{"formula": "Ga3AlSb4", "sg": "C2221", "case": "Pb substituting for Al, 1 in 4", "xc": "r²SCAN", "remark": "doubtful", "energy of substitution [eV]": 1.41}
{"formula": "LiFeSi2O6", "sg": "C2/c", "case": "Ge substituting for Fe, 1 in 4", "xc": "HSE06", "remark": "not the ground state; doubtful: two programs disagree under PBEsol", "energy of substitution [eV]": 1.01}
{"formula": "hexagonal HfNiGa", "sg": "P-62m", "case": "substitutional Zn on the Ga site (Zn_Ga), 1/9 substitution", "xc": "PBEsol", "energy of substitution [eV]": 0.64}
{"formula": "cubic MgO2", "case": "substitutional As on the Mg site (As_Mg), 1/16 substitution", "xc": "MACE-MPA-0+D3(BJ) (machine-learned potential)", "remark": "doubtful: the cell's symmetry or starting geometry may have kept it from a lower structure", "energy of substitution [eV]": 3.03}
{"formula": "triclinic In4AlAsSb4", "sg": "P1", "case": "substitutional Mg on the In site (Mg_In) (site 2 of 4), 1/12 substitution", "xc": "PET-OMAD-S (machine-learned potential)", "energy of substitution [eV]": 0.03}
{"formula": "trigonal W2MoVTe8", "sg": "P3m1", "case": "substitutional Sb on the Te site (Sb_Te) (site 3 of 8), 1/24 substitution", "xc": "SCAN+rVV10", "remark": "doubtful: it includes the strain energy of another functional's geometry", "energy of substitution [eV]": 1.11}
{"formula": "cubic TiIrCo4", "sg": "F-43m", "case": "substitutional Fe on the Co site (Fe_Co), 1/16 substitution", "xc": "PET-OMat-S (machine-learned potential)", "energy of substitution [eV]": -0.08}
{"formula": "GeSe2", "sg": "I-42d", "case": "Li substituting for Ge, 1 in 10", "xc": "r²SCAN", "energy of substitution [eV]": 1.69}
{"formula": "reidite (ZrSiO4)", "sg": "I41/a", "case": "Ga substituting for Si, 1 in 10", "xc": "HSE06", "remark": "doubtful: it includes the strain energy of another functional's geometry", "energy of substitution [eV]": 5.80}
{"formula": "orthorhombic MgCu2SiSe4", "sg": "Pmn2_1", "case": "substitutional Sb on the Si site (Sb_Si), 1/4 substitution", "xc": "MACE-MPA-0 (machine-learned potential)", "energy of substitution [eV]": 1.27}
{"formula": "monoclinic CdZnO2", "sg": "Cm", "case": "substitutional In on the Cd site (In_Cd) (site 4 of 4), 1/8 substitution", "xc": "PBEsol", "energy of substitution [eV]": -0.93}
{"formula": "tetragonal ZrO2", "case": "substitutional Pd on the Zr site (Pd_Zr), 1/16 substitution", "xc": "PBEsol", "energy of substitution [eV]": 10.39}
{"formula": "CaZrMn4Si4", "sg": "P4/mmm", "case": "Hf substituting for Zr, 1 in 4", "xc": "PBEsol", "energy of substitution [eV]": 0.28}
{"formula": "AlB2-type TiB2", "sg": "P6/mmm", "case": "substitutional In on the Ti site (In_Ti), 1/8 substitution", "xc": "optB88-vdW", "remark": "doubtful: it includes the strain energy of another functional's geometry", "energy of substitution [eV]": 6.93}
{"formula": "trigonal CsSnSb", "sg": "P3m1", "case": "substitutional Bi on the Sb site (Bi_Sb), 1/9 substitution", "xc": "LDA", "remark": "doubtful: it includes the strain energy of another functional's geometry", "energy of substitution [eV]": 0.12}
{"formula": "tetragonal LaBiTe", "sg": "P4/nmm", "case": "substitutional P on the Te site (P_Te), 1/8 substitution", "xc": "r²SCAN", "energy of substitution [eV]": 1.88}